Simulation summary

1. non-crystalline InGaZnO4, O atom (bonded to 2 In, 1 Ga and 1 Zn; 2.64 Å from the defect) at interstitial H (charge -1; as H on metal; nearest metals In at 1.8 Å, In at 1.8 Å, Ga at 2.7 Å, Ga at 3.1 Å and In at 3.2 Å): r²SCAN (remark: such values missed their lab check; a learned potential made the glass; usually not the lowest form at this charge; the sign means little, as η is near 1) quadrupole coupling C_Q of ¹⁷O -1.32 MHz, field-gradient asymmetry η 0.93
2. N-for-O substitution with extra F near the interface of a-SiO2 capping a-InGaZnO4 (model 2), 3.5 Å from interface 1 on the amorphous InGaZnO4 side: HSE06 (remark: one site in one model) net spin moment (charge state -1) 1 μB, largest Hirshfeld spin of one atom, on N (charge state -1) 0.68 μB
3. F-43m 3C-SiC with 1.56% Te occupancy of the Si site (7.6×10²⁰ cm⁻³), periodic dopants in charge state q = 0, undoped lattice parameters from r2SCAN, w/o SOC: HSE06 on r2SCAN geometries (remark: not checked against measurements) Fermi level above the conduction band edge (undoped host with as many electrons in jellium) 0.668 eV
4. substitutional nitrogen impurity (N_O) in amorphous In-Ga-Zn-O of composition In:Ga:Zn = 1:4:1, for EF at the conduction band minimum and ½N2 and ½O2 reservoirs, at the oxygen site formerly bound to gallium at 1.82 and 1.83 Å and zinc at 2.02 Å: HSE06 (relaxed in HSE06) (remark: a learned potential made the glass; not checked against measurements, and a related check on crystals missed; one site in one model; includes a lasting rearrangement of the glass) formation energy (charge +1) 5.60 eV